* Ni₂Al₃-on-Ni₂Al₃(101̄1) thermal ALD (Al-terminated starting surface, Ni(PF₃)₄ pulse, then AlCl₃ pulse, then H₂ pulse), doses: 10 Pa for 2 s then 100 Pa for 10 s then 100 Pa for 10 s, with 5 s purges: a mean-field microkinetic model on RPBE//rev-vdW-DF2 (worse than guessing on published processes) (remark: this model missed its lab check; no growth of Ni2Al3; that may be false, as this functional puts deposition too far uphill) net Al growth per cycle (100 °C) 0.00 atoms/nm², net Ni growth per cycle (100 °C) 0.00 atoms/nm², net Al growth per cycle (200 °C) -0.015 atoms/nm², net Ni growth per cycle (200 °C) 0.00 atoms/nm², net Al growth per cycle (400 °C) -0.026 atoms/nm², net Ni growth per cycle (400 °C) 0.00 atoms/nm²